Computed values

Within r2SCAN+U, BaMg30MnO32 (P4/mmm) is found to have a spin splitting between the valence band edges of 1.67 eV and an E_CBM(opposite spin) − E_CBM of 0.06 eV. Within r2SCAN+U+rVV10, triclinic RbBa2MnCl8 (P-1) is found to have a spin splitting between the valence band edges of 0.03 eV and an E_CBM(opposite spin) − E_CBM of 2.51 eV. monoclinic ZnV3O(PO4)3 (P21/m) was studied in r2SCAN+U, where its spin splitting between the valence band edges equals 0.35 eV and its E_CBM(opposite spin) − E_CBM equals 0.37 eV. monoclinic Li4Nb3V3Sb2O16 (Cm) was studied in r2SCAN+U, where its spin splitting between the valence band edges equals 0.01 eV and its E_CBM(opposite spin) − E_CBM equals 0.05 eV.